Simulation summary

α-cristobalite SiO2(101) with 4.9 single silanols per nm², adsorbed product of the step O-H* + Mo(NtBu)2(NMe2)2 → O-Mo(NtBu)2(NMe2)* + HNMe2, coverage 0.61 per nm² / r²SCAN on r²SCAN+rVV10 geometries (remark: the product may have lower forms) / adsorption-induced vacuum level shift ΔE_vac (relative to the surface without adsorbate): -0.70 eV